Simulation summary

Task: estimate the PBEsol result for Ca substituting for Sr (Ca_Sr) in tetragonal PtSrGe3 (I4mm) (dopant: Ca, 20%).
Answer: a-axis length 4.460 angstrom, lattice constant c 10.12 angstrom, doped-site bond distance d_avg, averaged over the 17 nearest neighbours 3.382 angstrom and relative change in volume per atom -0.697 %